Calculated properties

r²SCAN run on MoTc4Si3 (Cmcm), (100) surface finished: E_surf = 2.39 J/m^2
r²SCAN run on Zr₂Hf₁₄C₉ (P3m1) finished: formation energy per atom = -0.81 eV/atom
r²SCAN+rVV10 run on Pr₁₆K₁₈Se₃S₃₂ (P2), gap: own, wavelength: 589, thickness: 500 (remark: 4f levels left out) finished: calculated optical absorption edge minus bandgap = 0.84 eV, calculated Kane energy parameter of the lowest vertical band-to-band transition = 0.31 eV, refractive index at 589 nm = 2.47, birefringence at 589 nm = 0.269
r²SCAN run on Ga₈Cu₂La (I4/mmm) finished: shear modulus of elasticity = 39 GPa, modulus of elasticity in tension = 101 GPa
r²SCAN run on potassium hexafluoronickelate(IV) (K₂NiF₆) (P6₃mc) finished: volume per atom = 14.0 Å³ per atom
HSE06 run on RuNb₂B₂ (P4/mnc) finished: formation energy per atom = -0.78 eV/atom
r²SCAN run on V₄Hf₃N₈ (P6₃/mmc) finished: net magnetic moment μ = 0.00 μB/atom
HSE06 run on Zn₃HgAg₂Tl₂As₄Se₁₂ (P1) finished: calculated direct gap Eg^dir = 2.15 eV
r²SCAN run on Al₂Mn₃Si₄ (I4/mmm) finished: crystallographic density Dx = 5.20 g/cm3, energy of cohesion = 4.21 eV/atom, Fermi-level density of states = 0.141 per eV per atom
r²SCAN run on ZrSc₃N₄ (Cmmm) finished: crystallographic density Dx = 5.07 g/cm3, E_compound − E_competing phases = -3 meV/atom, Fermi-level density of states = 0.15 per eV per atom
r²SCAN run on Zr₅C₄Cl₂ (P3̄m1) finished: volume per atom = 15.7 Å³ per atom
r²SCAN run on AlMoGe₂ (P4₂/mnm) finished: volume per atom = 18.8 Å³ per atom
r²SCAN+U run on MoInO₃ (R3c) (remark: the magnetic order is undecided) finished: max. atomic moment = 1.82 μ_B, μ_0M_s = 0.56 T, energy change from FM to the most stable non-FM ordering = 0.0 meV per magnetic atom
r²SCAN+U run on silver titanate (Ag₂TiO₃) (Cmcm) finished: net magnetic moment μ = 0.00 μB/atom
HSE06 run on magnesium bromide (MgBr₂) (P4₂/mnm) finished: calculated direct gap Eg^dir = 4.41 eV, crystallographic density Dx = 3.76 g/cm3, E_compound − E_competing phases = 69 meV/atom [experiment: MgBr2 (P-3m1): band gap 8.2 eV, density 3.72 g/cm³ (given as specific gravity)]
r²SCAN run on PtVB5P6O26 (Pnc2) finished: crystallographic density Dx = 3.34 g/cm3, E_compound − E_competing phases = 34 meV/atom, energy of cohesion = 5.81 eV/atom
r²SCAN+U run on Fe₂Sr₃TeO₉ (P3̄m1) finished: volume per atom = 12.4 Å³ per atom
r²SCAN run on BaIn4Se7 (Pmn21) finished: bulk modulus = 17 GPa
r²SCAN run on LuScPdB3C3Bi (R3) finished: shear modulus of elasticity = 66 GPa, modulus of elasticity in tension = 165 GPa
r²SCAN run on (2 1 1)-oriented Ga₂HgSiSb₄ surface (I4̄2m) finished: E_surf = 0.57 J/m^2
PBEsol run on Ag₄Ba₄Li₂K₂Po₃Te₉ (Pmm2), wavelength: 633, thickness: 10 finished: a* = 1, CIELAB yellow-blue coordinate b* = -13, C* (CIE L*C*h) = 13, planar-surface αs = 53 %, luminous transmittance in daylight (10 nm film) = 71 %, bandwidth of hyperbolic dispersion = 1.45 eV
r²SCAN run on cubic VSrO₃ finished: formation energy per atom = -3.04 eV/atom
a fit to the RPA's screening (on r²SCAN's bands) run on Ga₂PSe (P3m1) finished: range-separation parameter μ = 1.21 Å⁻¹
Meep, on r²SCAN run on Cu₃Si₂ (R3̄m) finished: dense L/S contrast of the mask = 92.1 %, mask-induced best-focus difference between two pitches = 11.1 nm
r²SCAN run on WNaN₂ (R3̄m) finished: plasma frequency anisotropy ωp,mid/ωp,max along the principal axes = 1, planar-surface αs = 57 %, luminous transmittance in daylight (10 nm film) = 58 %, plasmonic FOM (−Re ε/Im ε) at 633 nm = 0.00, reflectivity at 633 nm = 26 %, reflectance difference between polarizations at 633 nm = 5 points
r²SCAN+U run on WCrO₅ (P4/n) finished: formation energy per atom = -2.02 eV/atom
r²SCAN run on La2MgSiO6 (R-3), (10-14) surface finished: E_surf = 1.29 J/m^2
r²SCAN run on ZnCo (Pmma) finished: crystallographic density Dx = 8.60 g/cm3, energy of cohesion = 3.07 eV/atom, Fermi-level density of states = 0.672 per eV per atom
HSE06+D3 run on GaCs₆Sb₃ (P6₃/mmc) finished: calculated direct gap Eg^dir = 0.29 eV, crystallographic density Dx = 4.93 g/cm3, E_compound − E_competing phases = 32 meV/atom
HSE06 run on tetragonal yttrium oxychloride (P4/nmm) finished: calculated direct gap Eg^dir = 6.49 eV
r²SCAN run on AuRb₃Cs₆O (Ama2) finished: volume per atom = 75.2 Å³ per atom
TASK run on SnPtS₄ (P2/c) finished: calculated min. direct gap minus Eg (TASK mGGA) = 0.02 eV